{"compound": "monoclinic ordered Cs₀.₅K₀.₅TlI₂", "space_group": "P2/m", "method": "r2SCAN+rVV10", "density of states effective mass for electrons [m_e]": 0.51, "conduction band effective density of states Nc at 300 K [cm⁻³]": 9.1e+18, "energy separation between the two lowest conduction bands [eV]": 0.60, "mh [m_e]": 1.9, "hole density-of-states effective mass [m_e]": 3.7, "Nv at 300 K [cm⁻³]": 1.8e+20}
{"compound": "monoclinic PtC₁₀N₂H₁₀Cl₄", "space_group": "C2/m", "method": "r2SCAN+rVV10", "density of states effective mass for electrons [m_e]": 5.3, "conduction band effective density of states Nc at 300 K [cm⁻³]": 3.1e+20, "energy separation between the two lowest conduction bands [eV]": 1.46, "mh [m_e]": 15, "hole density-of-states effective mass [m_e]": 20, "Nv at 300 K [cm⁻³]": 2.3e+21}